Computed values

We ran r2SCAN on BaMn2As2 [I4/mmm, tetragonal] and found that its shear modulus is 30 GPa and its elastic modulus is 74 GPa. We ran HSE06 with spin-orbit coupling on Tl4PbO3 [Cm, monoclinic] and found that its E_g (HSE06+SOC) is 0.63 eV, its HSE06 spin splitting at the valence band maximum is 1 meV, its linear spin-splitting coefficient at the valence band maximum (HSE06) is 0.31 eV Å, its Rashba-like share of the spin pattern at the top of the valence band (HSE06 hybrid functional) is 61 %, its uniaxial share of the spin texture around the valence band maximum, calculated with HSE06 is 99 % and its overall uniaxial spin fraction at the valence band maximum in HSE06 is 99 %. When Hg3ZnS4 [I-42m, tetragonal] (temperature: 600, bands: hse06, carriers: electrons, doping: 19) is calculated with perturbation theory (r2SCAN), the ε_inf specified in the AMSET settings is 8.9. We ran r2SCAN on Mn3CoB4 [Imm2, orthorhombic] and found that its total magnetic moment per atom is 0.9 μB per atom. When the (001) face of K2ZnV2O7 [P4_2/mnm, tetragonal] is calculated with r2SCAN+U, the surface energy per unit area is 0.4 J m⁻². When Ba3TaNb5Si4O26 [Cm] is calculated with r2SCAN, the B_0 is 95 GPa. When MgZn4InGaO8 [R3m] is calculated with r2SCAN (remark: or more), the effective hole mass m_h* along the direction of largest mass is 50 m_e. We ran r2SCAN+rVV10 on Be6Al4Si8C11N4 [P3m1, trigonal] and found that its calculated energy gap is 1.2 eV. When ZnAl3As3S [Pmn21] is calculated with HSEsol (remark: without LO-TO splitting), the ω_max(Γ) is 394 cm^-1. We ran r2SCAN on Sn2O(PO4)2 [Pnma, orthorhombic] and found that its B_0 is 84 GPa. When SnSi [F-43m, cubic] (carriers: holes) is calculated with PBEsol, with HSE06's band energies, the hole mobility μ_h along the most favorable axis, calculated with full matrix elements is 1700 cm²/(V s), the μ(m*_DOS/m_0)^(3/2) for holes is 510 cm²/(V s), the momentum relaxation time τ_m for holes is 290 fs, the abs(S) at n_h = 10¹⁸ cm⁻³ (same model) is 330 μV K⁻¹, the relative contribution of acoustic modes to the resistivity of holes, to the nearest 5% is 50 % and the m*_DOS,h (HSE06 bands) is 0.45 m_e. When ZnGaGeN3 [Cm] (temperature: 300, grain: 20) is calculated with r2SCAN, the r2SCAN Boltzmann-transport lattice thermal conductivity κ_l along the best-conducting direction at 300 K is 79.42 W/(m·K), the average lattice thermal conductivity κ_L at 300 K without isotope scattering (Boltzmann transport equation, r2SCAN) is 81.32 W/(m·K), the four-phonon contribution to the total scattering rate of heat-carrying phonons at 300 K (BTE, r2SCAN) is 3.6 %, the phonon mean free path at which the normalized cumulative κ_L reaches 0.5 (BTE with r2SCAN, T = 300 K) is 326.5 nm, the aa component of the lattice thermal conductivity tensor at 300 K (BTE with r2SCAN force constants) is 73.25 W/(m·K) and the lattice contribution to the thermal conductivity along b at 300 K (Boltzmann transport, r2SCAN meta-GGA) is 79.42 W/(m·K). We ran r2SCAN on AlB2-type ZrB2 and found that its electrical resistivity of a square nanowire 8 nm wide at 300 K (r2SCAN) is 29.1 μΩ-cm. We ran strained cells' levels (r2SCAN, without spin-orbit coupling) on TlCuO [I4/m] and found that its deformation potential constant E_1 for electrons is 0.9 eV. We ran r2SCAN+rVV10 on ThSn2N [P4/nmm] and found that its highest Drude plasma frequency along any direction is 4.53 eV and its plasma frequency spread Δω_p (max − min) is 2.91 eV. When Sc3Bi2Se [Fddd, orthorhombic] is calculated with r2SCAN, the shear modulus is 41 GPa and the elastic modulus is 103 GPa. We ran PBEsol against the same mixture relaxed again on Ba2SrC6F5 [P-6m2, hexagonal] (compare: mixture) and found that its E(compound) − E(competing-phase mixture) in PBEsol is 44 meV per atom. We ran HSE06 on Sr3PbHf4Ge4O20 [C2] and found that its calculated band gap with SOC is 4.90 eV. We ran HSE06 on CaO2 [C2/c, monoclinic] and found that its calculated smallest valence-to-conduction band separation at the same k-point is 5.88 eV. We ran anisotropic Eliashberg theory in r2SCAN on NiAlSi [F-43m] (spin-orbit: if heavy) and found that its T_c (anisotropic Eliashberg, r2SCAN, any SOC correction included) is 0.3 K. We ran r2SCAN on Li2ScZr4Se8 [C2/m, monoclinic] and found that its B_0 is 68 GPa. When BiFeO3 [Cc, monoclinic] is calculated with r2SCAN+U, the largest atom-resolved magnetic moment is 3.77 Bohr magnetons, the saturation magnetisation μ_0M_s is 0.00 T and the energy by which FM order is favored over the best competing order is -156 meV per magnetic atom. In experiments on BiFeO3 (R3c), the ordered moment is 3.8 μB (for Fe, approximate). In experiments on BiFeO3 (rhombohedral R3c), the saturation magnetisation is 0.0149 T (film, 298 K, weak ferromagnetism, maximum field 30 kOe, substrate contribution subtracted, magnetic hysteresis loop). When Pb2CoMnO6 [R3, rhombohedral] is calculated with r2SCAN+U, the B_0 is 128 GPa. We ran r2SCANh on NaLaHg2Ti4O12 [Imm2] and found that its heat of formation is -2.7 eV per atom. When ScCm7Mo6O30 [R-3] is calculated with r2SCAN+U, the calculated energy gap is 2.4 eV. When Sn2GeSi [I-42d, tetragonal] is calculated with HSE06, the κ_ph at 300 K along the most thermally conductive direction, from the BTE at the HSE06 level is 62.94 W/(m·K) and the HSE06 isotope effect P = κ_pure/κ_nat − 1 on the lattice thermal conductivity at 300 K is 13.9 %. We ran r2SCAN on Zn6Mn5Ge3N14 [P3] and found that its frequency of the lowest Γ-point optical mode is 100 cm^-1 and its maximum phonon frequency ω_max at the Gamma point (no NAC) is 758 cm^-1. We ran r2SCAN on SnGeTe2 [Cm] (temperature: 300) and found that its r2SCAN Boltzmann-transport lattice thermal conductivity κ_l along the best-conducting direction at 300 K is 1.91 W/(m·K), its average lattice thermal conductivity κ_L at 300 K without isotope scattering (Boltzmann transport equation, r2SCAN) is 1.62 W/(m·K), its four-phonon contribution to the total scattering rate of heat-carrying phonons at 300 K (BTE, r2SCAN) is 14.4 %, its phonon mean free path at which the normalized cumulative κ_L reaches 0.5 (BTE with r2SCAN, T = 300 K) is 10.6 nm, its aa component of the lattice thermal conductivity tensor at 300 K (BTE with r2SCAN force constants) is 1.08 W/(m·K) and its lattice contribution to the thermal conductivity along b at 300 K (Boltzmann transport, r2SCAN meta-GGA) is 1.91 W/(m·K). We ran r2SCAN+U on CaCuO2 [Cmcm, orthorhombic] and found that its calculated energy gap is 1.6 eV. In experiments on CaCuO2 (P4/mmm), the band gap is 1.5 eV. We ran r2SCAN on MgHf2CoNi2Sb3 [Cm] and found that its ρ is 9.24 g/cm^3, its formation energy ΔE_cp relative to the most competing phases is 12 meV per atom and its E_coh is 4.66 eV per atom. When LiWN2 [P63/mmc] is calculated with r2SCAN, the B_0 is 180 GPa. When GeTe [P6_3mc, hexagonal] (gap: HSE06, wavelength: 589, thickness: 500) is calculated with r2SCAN with independent particles and HSE06's gap, where absorption reaches 1 per μm (remark: by direct transitions alone, 0.81 eV above the indirect gap), the absorption onset (α = 1 μm⁻¹) is 2.01 eV.